DFT results

rubidium hexabromotellurate (Rb2TeBr6) (space group I4/m), substitutional sulfur impurity at the bromine site (1-fold site), substitution level 1/24 / OFR2 / net μ_spin per cell: 1 μ_B / maximum local spin moment: 0.200 μ_B
InCu2Ga (space group P4/mmm) / LAK / mean density of states in a window of roughly ±0.4 eV centred on EF: 0.289 states/eV per atom
Sc3RhAu2 (space group P4/mmm), neutral Au-on-Rh antisite, 24-atom cell, from the pure elements / PET-MAD-S 1.6 (machine-learned potential) / E_f: 0.64 eV
NiSn2 (space group Fm-3m), neutral tin vacancy defect, 24 atoms per supercell / r2SCAN (remark: doubtful) / mean density of states in a window of roughly ±0.4 eV centred on EF: 0.411 states/eV per atom
Al5BN3As3 (space group P3m1), substitutional selenium impurity at the arsenic site (site 3 of 3), substitution level 1/12 / HSE06 / mean density of states in a window of roughly ±0.4 eV centred on EF: 0.080 states/eV per atom
CsTlZn2Sb2 (space group P-3m1), (11-20) surface, 6.8 Å film / LDA / E_vac − E_VBM: 3.68 eV
NiCo3Al2 (space group P4/mmm) / PBEsol / total magnetic moment per atom: 0.38 μ_B/atom
Ba2SrHf2O7 (space group I4/mmm), neutral hafnium vacancy defect, 24 atoms per supercell / r2SCAN / mean outward NN displacement Δr around the defect: 0.088 angstrom / max. displacement of host atoms: 0.277 angstrom